First-principles data

With r2SCAN+U, we obtain for FeVO4 in Pnc2 a 3d orbital population per Fe atom (occupied states) of 5.6, an occupied Fe 3d band centre relative to the VBM of -5.70 eV, a 3d orbital population per V atom (occupied states) of 2.8, an occupied V 3d band centre relative to the VBM of -3.73 eV, a 2p orbital population per O atom (occupied states) of 4.9 and an occupied O 2p band centre relative to the VBM of -2.83 eV.
With r2SCAN+rVV10, we obtain for CsKCaI4 in I4mm an energy spacing of the two uppermost valence bands of 0.03 eV.
With r2SCAN, we obtain for Sr₂PtIrO₆ (strontium platinum iridium oxide) in #12 a convex hull distance ΔE_hull of 35 meV atom⁻¹, a cohesive energy per atom of 5.11 eV per atom, a density ρ of 8.05 g cm⁻³ and a formation enthalpy with spin-orbit coupling of -1.777 eV per atom.
Calculations on CsSrGaF₆ (cesium strontium gallium fluoride) in #149 with r2SCAN yield a 5p orbital population per Cs atom (occupied states) of 6.0, an occupied Cs 5p band centre relative to the VBM of -4.06 eV, a 4s orbital population per Ga atom (occupied states) of 0.4, an occupied Ga 4s band centre relative to the VBM of -4.27 eV, a 4p orbital population per Ga atom (occupied states) of 0.5 and an occupied Ga 4p band centre relative to the VBM of -2.37 eV.
Calculations on NiAu₂Zn intermetallic in #99 with r2SCAN yield a 3d orbital population per Ni atom (occupied states) of 9.0, an occupied Ni 3d band center relative to the Fermi level of -1.38 eV, a 5d orbital population per Au atom (occupied states) of 9.8, an occupied Au 5d band center relative to the Fermi level of -4.65 eV, a 3d orbital population per Zn atom (occupied states) of 10 and an occupied Zn 3d band center relative to the Fermi level of -7.57 eV.
With r2SCAN, we obtain for BaMgF6 in C2/m a Pugh's ductility index (B/G) of 2.79, a vl of 4.58 km/s, a transverse acoustic velocity of 2.26 km/s, a vm of 2.53 km/s, a θD of 309 K and a lower limit of lattice thermal conductivity of 0.85 W/mK.
Calculations on TaBe intermetallic in #63 with r2SCAN yield a Vzz(Ta) of -4.60 ×10²¹ V/m², a ηQ(Ta) of 0.17, an abs(CQ) for Ta of 352 MHz, a highest-frequency Ta NQR line of 75.3 MHz, a Vzz(Be) of -0.08 ×10²¹ V/m² and a ηQ(Be) of 0.30.
With r2SCAN, we obtain for Hf₂Zr₃Ni₂ intermetallic in #12 an elastic stiffness constant C11 of 172 GPa, an elastic stiffness constant C12 of 82.4 GPa, an elastic stiffness constant C13 of 94.0 GPa, an elastic stiffness constant C22 of 187 GPa, an elastic stiffness constant C23 of 81.4 GPa and an elastic stiffness constant C33 of 184 GPa.
Calculations on Sc₃Pd₄Al₂ intermetallic in #164 with r2SCAN yield a Fermi-level density of states of 0.57 per eV per atom.
With r2SCAN, we obtain for BaPdZn₂ intermetallic in #160 an imaginary part of the dielectric constant due to interband transitions at 3 eV of 5.3 and an imaginary part of the dielectric constant due to interband transitions at 5 eV of 3.5.
Calculations on Ti2Pd2Au3 in C2/m with r2SCAN yield a position of the reflectivity dip of 400 nm and a minimum reflectance of the dip of 47 %.
With r2SCAN+rVV10, we obtain for C₉H₁₄BrCl₃ in #2 a 2p orbital population per C atom (occupied states) of 3.1, a 1s orbital population per H atom (occupied states) of 0.7, an occupied H 1s band centre relative to the VBM of -4.16 eV, a 4p orbital population per Br atom (occupied states) of 5.2, an occupied Br 4p band centre relative to the VBM of -0.70 eV and a 3p orbital population per Cl atom (occupied states) of 5.1.
Calculations on Hf₄Ir₅Zn intermetallic in #123 with r2SCAN yield an absorption cross section per particle volume (C_abs/V) for a small sphere immersed in water, 400 to 700 nm of 14 μm²/μm³ and an absorption cross section per particle volume (C_abs/V) for a small sphere immersed in water, 700 to 1350 nm of 6.1 μm²/μm³.
With r2SCAN+rVV10, we obtain for BiHgN (bismuth mercury nitride) in #12 a Vzz(Bi) of 15.9 ×10²¹ V/m², a ηQ(Bi) of 0.04, an abs(CQ) for Bi of 162 MHz, a highest-frequency Bi NQR line of 27.1 MHz, a Vzz(N) of -11.2 ×10²¹ V/m² and a ηQ(N) of 0.04.
With r2SCAN, we obtain for ZrPdZn₂ intermetallic in #216 a shortest Pd–Zn bond length of 2.75 Å, a shortest Zr–Pd bond length of 2.75 Å and a shortest Zr–Zn bond length of 2.75 Å.
With r2SCAN, we obtain for Ti₂NbFe₅B₂ (titanium niobium iron boride) in #127 an ωp of 1.95 eV, a √⟨v_F²⟩ of 1.98 ×10⁵ m/s, a ρ·λ of 27.4 ×10⁻¹⁶ Ω m², a minimum plasma frequency of 1.76 eV, a largest intraband plasma frequency of 2.29 eV and a ρλ product along the best axis of 19.2 ×10⁻¹⁶ Ω m².
With r2SCAN+U, we obtain for Na₂CaNpCl₈ (sodium calcium neptunium chloride) in #10 a μ_0M_s of 0.10 T.
Calculations on Tb₃MnB₇ (terbium manganese boride) in #63 with r2SCAN yield a rigidity modulus of 145 GPa, an elastic modulus (E) of 335 GPa, a Poisson's ratio (μ) of 0.16, a density ρ of 7.92 g cm⁻³, a modulus of hydrostatic compression of 163 GPa and a universal anisotropy of 0.07.
Calculations on MgZnGa6 in P4/mmm with r2SCAN yield a 450 nm reflectance of 91 %, a 550 nm reflectance of 91 %, a 633 nm reflectance of 91 % and a 650 nm reflectance of 91 %.
With r2SCAN, we obtain for La₃O₂N in #70 an average La Bader charge of 1.61 e, an average O Bader charge of -1.48 e and an average N Bader charge of -1.87 e.
Calculations on Rb₅RuO₄F₂ in #38 with r2SCAN yield a Bader volume averaged over Rb sites of 26.3 Å^3, a Bader volume averaged over Ru sites of 14.5 Å^3, a Bader volume averaged over O sites of 18.8 Å^3 and a Bader volume averaged over F sites of 18.5 Å^3.
Calculations on Nb₃SeBr₃Cl₄ in #156 with r2SCAN+rVV10 shifted to the HSE06 gap yield a RI (long-wavelength limit) of 2.58, a high-frequency dielectric constant of 6.64, an index of refraction n for 589 nm light of 2.44, a birefringence Δn at long wavelengths of 0.398, a double refraction for 589 nm light of 0.152 and a direct absorption onset at α = 1 μm⁻¹ of 1.67 eV.
Calculations on YPd₉Al₂ intermetallic in #123 with r2SCAN yield an yttrium 4d density of states at the Fermi energy per eV per yttrium atom of 0.40, a palladium 4d density of states at the Fermi energy per eV per palladium atom of 0.61 and an aluminum 3p density of states at the Fermi energy per eV per aluminum atom of 0.18.
Calculations on ZrTa₂Nb₃ intermetallic in #123 with r2SCAN yield an imaginary part of the dielectric constant due to interband transitions at 0.5 eV of 113, an imaginary part of the dielectric constant due to interband transitions at 0.75 eV of 59, an imaginary part of the dielectric constant due to interband transitions at 1 eV of 27, an imaginary part of the dielectric constant due to interband transitions at 1.25 eV of 18, an imaginary part of the dielectric constant due to interband transitions at 1.5 eV of 16 and an imaginary part of the dielectric constant due to interband transitions at 2 eV of 13.